DFT results

interstitial H in amorphous InGaZnO4 of low density (4.75 g/cm³), 168-atom sample no. 8; HSE06 (relaxed in HSE06) + transition-state theory with r²SCAN prefactors (remark: a learned potential made the glass; the activation energy is too high, to judge by measurements); log10 of the diffusivity's Arrhenius prefactor in cm²/s (charge +1, 100 to 400 °C): -1.8
Ru atom dissolved interstitially in amorphous SnO₂, net charge +4, mean of the cells; r²SCAN (remark: a learned potential made the glass; charge or spin leaves the guest in some cells); Bader charge of Ru (at the start of migration): 2.09 e; net spin moment (at the start of migration): 2 μB; distance from Ru to its nearest atom (at the start of migration): 1.77 Å; strain energy of the glass (at the start of migration): 8.84 eV
an extra Ca atom in borosilicate glass with four B to 15 Si, charge +2, mean over cells' lowest sites; r²SCAN (remark: this method missed its lab check; the glass is a bond-switching model); distance from Ca to its nearest atom: 2.40 Å
LuAlSi (Cmcm); HSE (remark: not checked against measurements); ballistic conductance per area (across the (001) plane): 0.363 ×10¹⁵ S/m²; ballistic conductance per area (across the (100) plane): 0.527 ×10¹⁵ S/m²; ballistic conductance per area (across the (010) plane): 0.289 ×10¹⁵ S/m²; ballistic conductance per area (across the (110) plane): 0.500 ×10¹⁵ S/m²; ballistic conductance per area (across the (101) plane): 0.471 ×10¹⁵ S/m²; ballistic conductance per area (across the (011) plane): 0.358 ×10¹⁵ S/m²
antipolar orthorhombic (Pbca) Hf0.5Zr0.5O2 with Mg on 6.25% of the cation sites and compensating vacancies on 3.12% of the O sites, clamped to the polar phase's (001) plane at +2% biaxial strain, in its own lowest orientation, one quasi-random Hf15Zr15Mg2O62 cell; r²SCAN (remark: not checked against measurements); calculated band gap (counting any defect levels): 4.07 eV
subsurface interstitial B under the Sc-terminated ScSi(010) surface, axes c < a < b, 1.7 B atoms/nm², most stable site 2.15 to 4.3 Å deep; r²SCAN+rVV10 on rescaled rev-vdW-DF2 geometries (remark: the same calculation in rev-vdW-DF2 missed its lab check on pure metals); absorption energy (B taken from gaseous BH3 minus 3/2 H2, negative if exothermic): 0.44 eV; energy relative to B on the surface: -0.17 eV
CF₂ adsorbed at a fluorinated α-Al₂O₃(0001) surface carrying 5.1 singly coordinated and 5.1 bridging F atoms per nm², intact molecule, surface coverage 0.73 nm^-2; r²SCAN+rVV10; shortest bond from adsorbate C to surface Al: 2.13 Å; largest change in C-F bond length on adsorption: -0.031 Å
V₂AlC (#194), interstitial Mg diffusion; optB86b-vdW on r²SCAN geometries (remark: not checked against measurements; a structure wasn't relaxed in its final electronic state); migration barrier (within the (001) plane): 0.38 eV; upper bound on the migration barrier (in all three dimensions): 6.91 eV; solution energy at the highest saddle (against bulk Mg): 4.81 eV; energy of the true interstitial above the lowest form, where it takes a host atom's site: 0.19 eV; migration barrier as a true interstitial, never resting on a host atom's site: 0.20 eV
OH-covered monoclinic HfO₂(1̄11) (2.3 terminal OH nm⁻², 2.3 bridging OH nm⁻²), band of the bend of OH bonded to two Hf (the 4th highest in wavenumber of 4 such; one mode per cell) at the reacting site after the step O-H* + SiCl4 → O-SiCl3* + HCl, computational cell 1.3 nm² in area; r²SCAN+rVV10 (remark: not checked against measurements; the product may have lower forms); infrared intensity (per cell, field normal to the surface): 11 km/mol
A-type La₂O₃, O-Al pair (Oᵢ–Al_{La}), charge +1, spin 1/2, about C1 symmetry, nucleus: La with 8 O at 2.31 to 2.97 Å, 2.97 Å from the atom with the most spin; r²SCAN on HSE06 geometries; net spin on the atom (in its Voronoi cell): -0.002 electrons
free monolayer of h-BN, one impact of a neutral 25 eV F atom, incident along the normal, aimed at a point 0.1 Å from the highest B atom, on a line that passes 0.10 Å from B at the top and 1.38 Å from N at the top, slab at 0 K, at the moment of the greatest force on the projectile; r²SCAN+rVV10 on r²SCAN geometries (remark: not checked against measurements; one trajectory, not a mean); potential energy (relative to the slab at rest and the projectile far away): 13.99 eV
oxygen vacancy (V_O) close to the interface between amorphous Y₂O₃ and amorphous SiO₂, 2-coordinated site (all Si) in amorphous SiO₂, 4.3 Å away from interface 1; HISS (remark: one site in one model; not converged with the cell's size; the same calculation in HSE06 missed its lab check); effective correlation energy U (charge +1): -2.24 eV
a-In–Ga–Zn–O with cation ratio In:Ga:Zn = 1:4:1, O atom (bonded to 1 In, 2 Ga and 1 Zn; 2.57 Å from the defect) at an O vacancy holding one H (charge +1; as H on metal; the missing O was bonded to 1 In, 2 Ga and 1 Zn; nearest metals Ga at 1.8 Å, Zn at 2.1 Å, Ga at 2.3 Å, In at 2.4 Å and Ga at 3.5 Å); LAK on r²SCAN geometries (remark: such values missed their lab check; a learned potential made the glass); quadrupole coupling C_Q of ¹⁷O: 1.67 MHz
amorphous In-Ga-Zn oxide (In:Ga:Zn = 2:2:1), O atom (of a hydroxyl; neighbours In at 2.09 Å (which has 5 O), In at 2.28 Å (6 O); H at 0.977 Å; 0.98 Å from the defect) at interstitial H (charge +1; as a hydroxyl; nearest metals In at 2.4 Å, In at 2.6 Å, Ga at 2.7 Å, In at 3.1 Å and In at 3.3 Å), 1 eV broadening, energy scale calibrated to ZnO's measured peak; r²SCAN with half a core hole (remark: not checked against measurements; a learned potential made the glass; includes a lasting rearrangement of the glass); peak cross-section of the O K-edge absorption (1st of 3 peaks): 1.07 Mb; peak cross-section of the O K-edge absorption (2nd of 3 peaks): 0.99 Mb; peak cross-section of the O K-edge absorption (3rd of 3 peaks): 0.56 Mb
one Rh atom replacing an Ni atom in the topmost plane of the spin-polarized, ferromagnetic Ni(100) surface; rev-vdW-DF2; height of Rh above the clean surface's top atoms: 0.14 Å; displacement of Rh from the lattice site: 0.14 Å; distance from Rh to the nearest Ni: 2.50 Å; Bader charge of Rh: -0.22 e; change in the slab's magnetic moment: 0.4 μB; largest displacement of a host atom: 0.03 Å
reaction Ru(dmbd)(CO)3* → Ru(dmbd)(CO)2* + CO* on Ru(0001) precovered with 3.8 CO per nm², 1.59 nm² cell, dmbd: 2,3-dimethylbutadiene; rev-vdW-DF2; Ru-C distance in the transition state (breaking bond): 2.47 Å; magnitude of the transition state's imaginary frequency (rigid slab): 71 cm-1; net Bader charge on the adsorbate in the transition state: -1.01 e; zero-point correction to the forward barrier: 0.09 eV